Computed values

[DFT-r2SCAN] B20 cobalt monosilicide (space group No. 198), S_i defect: change in cell volume induced by one extra sulfur atom = 23.5 Å^3, change in total magnetic moment of the cell on adding one S atom = 0.00 μB
[DFT-r2SCAN] Al6NbZr (space group No. 123), S_i defect: change in cell volume induced by one extra sulfur atom = 14.0 Å^3, change in total magnetic moment of the cell on adding one S atom = 0.00 μB
[DFT-r2SCAN] alpha-diplatinum silicide, S_i defect: change in cell volume induced by one extra sulfur atom = 20.2 Å^3, change in total magnetic moment of the cell on adding one S atom = 0.00 μB
[DFT-r2SCAN] Ba2Ru7O18 (space group P-1), interstitial S: change in cell volume induced by one extra sulfur atom = 24.4 Å^3, change in total magnetic moment of the cell on adding one S atom = 2.01 μB
[DFT-r2SCAN] Cu3Pt5 (space group No. 166), S_i defect: change in cell volume induced by one extra sulfur atom = 14.8 Å^3, change in total magnetic moment of the cell on adding one S atom = 0.00 μB
[DFT-r2SCAN] Ta2Zr3C5 (space group No. 166), S_i defect (remark: with one C atom pushed out of its site): change in cell volume induced by one extra sulfur atom = 22.5 Å^3
[DFT-r2SCAN] Mg2As2O7·2H2O (space group No. 14), S_i defect: change in cell volume induced by one extra sulfur atom = 19.7 Å^3, change in total magnetic moment of the cell on adding one S atom = 0.00 μB
[DFT-r2SCAN] Ti5VC6 (space group C2/m), interstitial S (remark: with one C atom pushed out of its site): change in cell volume induced by one extra sulfur atom = 17.1 Å^3
[DFT-r2SCAN] Mg2Ag5Sn (space group Pbam), interstitial S: change in cell volume induced by one extra sulfur atom = 29.6 Å^3, change in total magnetic moment of the cell on adding one S atom = 0.00 μB
[r2SCAN+U] MnCo4Ba5O14 (space group No. 4), S_i defect: change in cell volume induced by one extra sulfur atom = 24.0 Å^3, change in total magnetic moment of the cell on adding one S atom = -4 μB
[DFT-r2SCAN] Ta2HfN (space group No. 129), S_i defect (remark: with one N atom pushed out of its site): change in cell volume induced by one extra sulfur atom = 13.5 Å^3